Computed values

a-GaZnO (Ga:Zn = 5:1), Ga atom (bonded to 4 O; 3.55 Å from the defect) at an O vacancy holding one H (charge -1; as H on metal; the missing O was bonded to 3 Ga; nearest metals Ga at 1.6 Å, Ga at 1.7 Å, Ga at 2.1 Å, Ga at 3.2 Å and Ga at 3.6 Å) by HSE06 on r2SCAN geometries (remark: such values missed their lab check; a learned potential made the glass; metals trap two of the electrons) -> ⁷¹Ga quadrupolar coupling constant C_Q 17.8 MHz
amorphous Ga2O3, Ga atom (bonded to 4 O; 2.66 Å from the defect) at interstitial H (charge -1; as H on metal; nearest metals Ga at 1.6 Å, Ga at 2.0 Å, Ga at 2.7 Å, Ga at 2.9 Å and Ga at 2.9 Å) by LAK on r2SCAN geometries (remark: such values missed their lab check; a learned potential made the glass; usually not the lowest form at this charge) -> ⁷¹Ga quadrupolar coupling constant C_Q 20.9 MHz
amorphous In-Ga oxide (In:Ga = 1:1), Ga atom (bonded to 4 O; 2.54 Å from the defect) at an O vacancy with one H 3.3 Å away (charge -1; as H on metal; the missing O was bonded to 1 In and 2 Ga; the metals nearest to the vacant site are In at 1.5 Å, Ga at 1.7 Å, Ga at 2.7 Å, Ga at 3.5 Å and In at 3.7 Å) by r²SCAN (remark: such values missed their lab check; a learned potential made the glass; metals trap two of the electrons, and in HSE06 such forms are almost never as stable as charge +1) -> ⁷¹Ga quadrupolar coupling constant C_Q 22.1 MHz, asymmetry parameter of the nuclear quadrupole interaction 0.72
amorphous InGaZnO_x (In/Ga/Zn molar ratio 1/4/1), Ga atom (bonded to 4 O at 1.83 to 2.01 Å), defect-free, quenched sample 7 by HSE06 on r2SCAN geometries (remark: such values missed their lab check; a learned potential made the glass; the sign means little, as η is near 1) -> ⁷¹Ga quadrupolar coupling constant C_Q 26.2 MHz
a-InGaO (In:Ga = 2:1), Ga atom (bonded to 4 O; to 6 O without the defect; 2.61 Å from the defect) at an O vacancy (charge +2; the missing O was bonded to 3 Ga; nearest metals Ga at 2.2 Å, Ga at 2.5 Å, Ga at 2.6 Å, Ga at 2.8 Å and Ga at 3.1 Å) by LAK on r2SCAN geometries (remark: such values missed their lab check; a learned potential made the glass; the structure isn't a minimum in HSE06) -> ⁷¹Ga quadrupolar coupling constant C_Q 25.9 MHz
amorphous Ga-Zn oxide (Ga:Zn = 2:1), Ga atom (bonded to 4 O; 2.68 Å from the defect) at interstitial H (charge +1; as a hydroxyl; nearest metals Ga at 2.4 Å, Zn at 2.5 Å, Zn at 2.6 Å, Ga at 2.7 Å and Ga at 3.0 Å) by r²SCAN (remark: such values missed their lab check; a learned potential made the glass; includes a lasting rearrangement of the glass) -> ⁷¹Ga quadrupolar coupling constant C_Q 19.2 MHz, asymmetry parameter of the nuclear quadrupole interaction 0.08
a-InGaO (In:Ga = 1:2), Ga atom (bonded to 5 O at 1.85 to 2.11 Å) (the higher in coupling of 2 such), defect-free, quenched sample 3 by HSE06 on r2SCAN geometries (remark: such values missed their lab check; a learned potential made the glass) -> ⁷¹Ga quadrupolar coupling constant C_Q 25.5 MHz
amorphous InGaZnO_x (In/Ga/Zn molar ratio 1/2/1), Ga atom (bonded to 4 O; 3.38 Å from the defect) at an O vacancy holding one H (charge -1; as H on metal; the missing O was bonded to 1 In, 1 Ga and 1 Zn; nearest metals Zn at 1.7 Å, Ga at 1.9 Å, In at 2.6 Å, Ga at 3.0 Å and Ga at 3.4 Å) by HSE06 on r2SCAN geometries (remark: such values missed their lab check; a learned potential made the glass; it may ionize in a larger cell; metals trap two of the electrons, and in HSE06 such forms are almost never as stable as charge +1) -> ⁷¹Ga quadrupolar coupling constant C_Q 12.2 MHz